Benchmark for Er3Ni13B2 (P6/mmm)

Lattice constant a. Calculations give 4.91 Å with DFT-PBE. In the lab it is 4.901 Å (298 K) and 4.938 Å (298 K).

Lattice constant c. Calculations give 10.87 Å with DFT-PBE. Measurements give 10.9 Å (298 K).